DFT results

Calculations on the first intermediate in the aqueous cleavage of the Si-Si bond of Si(SiH3)(OH)F-SiH3 (a cluster model of silicon) by F⁻ (3 further explicit waters, etchant at 1 mol/L, associative path; at this point: adduct) with B3LYP-D4/C-PCM yield an internuclear distance of the scissile Si–Si bond to the leaving group of 2.358 Å. Calculations on the third intermediate in the aqueous cleavage of the Si-Si bond of Si(SiH3)2(OH)-SiH3 (a cluster model of silicon) by water (4 further explicit waters, in pure water, associative path; at this point: with the bond broken and a new group on the center) with B3LYP-D4/C-PCM yield an internuclear distance of the scissile Si–Si bond to the leaving group of 4.015 Å. With B3LYP-D4/C-PCM, we obtain for the fourth transition state in the aqueous cleavage of the Si-Si bond of Si(OH)3-SiH3 (a cluster model of silicon) by water (2 further explicit waters, in pure water, associative path; at this point: H transfer) an internuclear distance of the scissile Si–Si bond to the leaving group of 4.120 Å and a modulus of the imaginary frequency ω$_{i}$ of 849 cm-1. Calculations on gaseous Si(SiH3)F2 (name: difluoro(silyl)silicon) with ωB97X-D3(BJ) yield a d(Si–Si) of 2.358 Å, a center–ligand internuclear distance R(Si–F) of 1.606 Å, a F-Si-F angle (at the central atom) of 106 degrees and a F-Si-Si angle (at the central atom) of 109 degrees. With B3LYP-D4/C-PCM, we obtain for the first transition state in the aqueous oxidation of the Si-Si bond of SiH2-SiH2 in the ring SiH2(SiH2)5 (a cluster model of amorphous silicon) by HO2⁻ (3 further explicit waters, etchant at 1 mol/L, multistep oxidation; at this point: Si-O forms) an internuclear distance of the scissile Si–Si bond to the leaving group of 2.343 Å, a modulus of the imaginary frequency ω$_{i}$ of 38 cm-1, a Si-O distance (forming bond) of 2.501 Å and an angle between the forming bond and the leaving-group bond of 80 deg. With B3LYP-D4/C-PCM, we obtain for the first transition state in the aqueous oxidation of the Si-Si bond of Si(OH)-Si across the dimer of a nine-atom cage cut from Si(100) and capped with H (a cluster model of silicon) by H2O2 (3 further explicit waters, etchant at 1 mol/L, multistep oxidation; at this point: Si-O forms and H transfer) an internuclear distance of the scissile Si–Si bond to the leaving group of 2.397 Å, a modulus of the imaginary frequency ω$_{i}$ of 230 cm-1, a Si-O distance (forming bond) of 2.017 Å and an angle between the forming bond and the leaving-group bond of 83 deg. Calculations on the first transition state in the aqueous cleavage of the Si-Si bond of Si(AsH2)(SiH3)(OH)-SiH3 (a cluster model of silicon with arsenic) by water (3 further explicit waters, in pure water, direct path with no adduct; at this point: Si-O forms, Si-Si breaks and H transfer) with B3LYP-D4/C-PCM yield an internuclear distance of the scissile Si–Si bond to the leaving group of 3.391 Å, a modulus of the imaginary frequency ω$_{i}$ of 76 cm-1, a Si-O distance (forming bond) of 1.708 Å and an angle between the forming bond and the leaving-group bond of 170 deg. Calculations on the second transition state in the aqueous oxidation of the Si-Si bond of SiF-Si at a corner of a ten-atom cage cut from silicon and capped with H, as on a (111) face (a cluster model of silicon) by H2O2 (3 further explicit waters, etchant at 1 mol/L, multistep oxidation; at this point: Si-O forms, Si-Si breaks, O-O breaks and 2 H transfers) with B3LYP-D4/C-PCM yield an internuclear distance of the scissile Si–Si bond to the leaving group of 2.499 Å and a modulus of the imaginary frequency ω$_{i}$ of 352 cm-1. With B3LYP-D4/C-PCM, we obtain for the second transition state in the aqueous oxidation of the Si-Si bond of SiH2F-SiH3 (a cluster model of silicon) by peracetic acid (3 further explicit waters, etchant at 1 mol/L, multistep oxidation; at this point: Si-O forms, Si-Si breaks, O-O breaks and 2 H transfers) an internuclear distance of the scissile Si–Si bond to the leaving group of 2.450 Å and a modulus of the imaginary frequency ω$_{i}$ of 495 cm-1. Calculations on the second intermediate in the aqueous cleavage of the Si-Si bond of SiH(OH)-SiH2 in the ring SiH(OH)(SiH2)4 (a cluster model of amorphous silicon) by HF2⁻ (3 further explicit waters, etchant at 1 mol/L, associative path; at this point: with the bond broken and a new group on the center) with B3LYP-D4/C-PCM yield an internuclear distance of the scissile Si–Si bond to the leaving group of 4.156 Å, an internuclear separation R(Si–F) of the new bond of 1.640 Å and an angle subtended at the central atom by the added group and the leaving group of 159 deg. Calculations on the transition state in the aqueous cleavage of the Si-Si bond of Si(SiH3)2(OH)-SiH3 (a cluster model of silicon) by water (no further explicit waters, etchant at 1 mol/L, direct path with no adduct; at this point: Si-O forms, Si-Si breaks and H transfer) with B3LYP-D4/C-PCM yield an internuclear distance of the scissile Si–Si bond to the leaving group of 3.213 Å, a modulus of the imaginary frequency ω$_{i}$ of 203 cm-1, a Si-O distance (forming bond) of 1.832 Å and an angle between the forming bond and the leaving-group bond of 73 deg. Calculations on the intermediate in the aqueous oxidation of the Si-Si bond of Si(AsH2)(SiH3)(OH)-SiH3 (a cluster model of silicon with arsenic) by H2O2 (3 further explicit waters, etchant at 1 mol/L, multistep oxidation; at this point: adduct) with B3LYP-D4/C-PCM yield an internuclear distance of the scissile Si–Si bond to the leaving group of 2.359 Å. With B3LYP-D4/C-PCM, we obtain for the intermediate in the aqueous oxidation of the Si-Si bond of SiF2-Si on an edge of a ten-atom cage cut from silicon and capped with H, as on a (100) face (a cluster model of silicon) by H2O2 (3 further explicit waters, etchant at 1 mol/L, multistep oxidation; at this point: adduct) an internuclear distance of the scissile Si–Si bond to the leaving group of 2.372 Å, an internuclear separation R(Si–O) of the new bond of 1.851 Å and an angle subtended at the central atom by the added group and the leaving group of 85 deg. Calculations on the third transition state in the aqueous cleavage of the Si-Si bond of Si(SiH3)(OH)2-SiH3 (a cluster model of silicon) by OH⁻ with N(CH3)4⁺ (3 further explicit waters, etchant at 1 mol/L, its parts already together, associative path; at this point: H transfer) with B3LYP-D4/C-PCM yield an internuclear distance of the scissile Si–Si bond to the leaving group of 4.117 Å and a modulus of the imaginary frequency ω$_{i}$ of 1058 cm-1. Calculations on aqueous SiH(OH)-SiH2 in the ring SiH(OH)(SiH2)4 (before any attack on the bond shown by the dash) with B3LYP-D4/C-PCM yield an internuclear distance of the scissile Si–Si bond to the leaving group of 2.358 Å. Calculations on the first transition state in the aqueous cleavage of the Si-Si bond of Si(SiH3)(NH2)(OH)-SiH3 (a cluster model of silicon with nitrogen) by OH⁻ (3 further explicit waters, etchant at 1 mol/L, associative path; at this point: Si-O forms) with B3LYP-D4/C-PCM yield an internuclear distance of the scissile Si–Si bond to the leaving group of 2.381 Å, a modulus of the imaginary frequency ω$_{i}$ of 152 cm-1, a Si-O distance (forming bond) of 2.411 Å and an angle between the forming bond and the leaving-group bond of 176 deg. Calculations on the first transition state in the aqueous cleavage of the Si-Si bond of Si(OH)3-SiH3 (a cluster model of silicon) by water (helped by HF) (3 further explicit waters, etchant at 1 mol/L, associative path; at this point: Si-O forms) with B3LYP-D4/C-PCM yield an internuclear distance of the scissile Si–Si bond to the leaving group of 2.333 Å, a modulus of the imaginary frequency ω$_{i}$ of 111 cm-1, a Si-O distance (forming bond) of 2.377 Å and an angle between the forming bond and the leaving-group bond of 76 deg. Calculations on the second intermediate in the aqueous cleavage of the Si-Si bond of SiH(SiH3)2-SiH3 (a cluster model of silicon) by OH⁻ (3 further explicit waters, etchant at 1 mol/L, associative path; at this point: with the bond broken and a new group on the center) with B3LYP-D4/C-PCM yield an internuclear distance of the scissile Si–Si bond to the leaving group of 4.039 Å, an internuclear separation R(Si–O) of the new bond of 1.672 Å and an angle subtended at the central atom by the added group and the leaving group of 48 deg. With B3LYP-D4/C-PCM, we obtain for the first intermediate in the aqueous oxidation of the Si-Si bond of SiH2-SiH2 in the ring SiH2(SiH2)3 (a cluster model of amorphous silicon) by HO2⁻ (3 further explicit waters, etchant at 1 mol/L, multistep oxidation; at this point: with the bond whole) an internuclear distance of the scissile Si–Si bond to the leaving group of 2.387 Å. Calculations on the first transition state in the aqueous cleavage of the Si-Si bond of SiH(OH)2-SiH3 (a cluster model of silicon) by HF2⁻ (3 further explicit waters, etchant at 1 mol/L, associative path; at this point: Si-F forms) with B3LYP-D4/C-PCM yield an internuclear distance of the scissile Si–Si bond to the leaving group of 2.340 Å, a modulus of the imaginary frequency ω$_{i}$ of 88 cm-1, a Si-F distance (forming bond) of 2.556 Å and an angle between the forming bond and the leaving-group bond of 70 deg. With B3LYP-D4/C-PCM, we obtain for the second transition state in the aqueous cleavage of the Si-Si bond of SiH-Si at a corner of a ten-atom cage cut from silicon and capped with H, as on a (111) face (a cluster model of silicon) by OH⁻ (3 further explicit waters, etchant at 1 mol/L, direct path with no adduct; at this point: H transfer) an internuclear distance of the scissile Si–Si bond to the leaving group of 4.121 Å and a modulus of the imaginary frequency ω$_{i}$ of 972 cm-1. Calculations on the first transition state in the aqueous oxidation of the Si-Si bond of Si(SiH3)(NH2)(OH)-SiH3 (a cluster model of silicon with nitrogen) by H2O2 (3 further explicit waters, etchant at 1 mol/L, multistep oxidation; at this point: Si-O forms and 4 H transfers) with B3LYP-D4/C-PCM yield an internuclear distance of the scissile Si–Si bond to the leaving group of 2.371 Å, a modulus of the imaginary frequency ω$_{i}$ of 512 cm-1, a Si-O distance (forming bond) of 1.892 Å and an angle between the forming bond and the leaving-group bond of 88 deg. Calculations on the first intermediate in the aqueous cleavage of the Si-Si bond of Si(SiH3)(OH)2-SiH3 (a cluster model of silicon) by water (helped by ethylenediamine) (3 further explicit waters, etchant at 1 mol/L, associative path; at this point: adduct) with B3LYP-D4/C-PCM yield an internuclear distance of the scissile Si–Si bond to the leaving group of 2.514 Å. With B3LYP-D4/C-PCM, we obtain for the first transition state in the aqueous cleavage of the Si-Si bond of Si(GeH3)(SiH3)(OH)-SiH3 (a cluster model of SiGe) by F⁻ (3 further explicit waters, etchant at 1 mol/L, associative path; at this point: Si-F forms) an internuclear distance of the scissile Si–Si bond to the leaving group of 2.345 Å, a modulus of the imaginary frequency ω$_{i}$ of 99 cm-1, a Si-F distance (forming bond) of 2.242 Å and an angle between the forming bond and the leaving-group bond of 79 deg.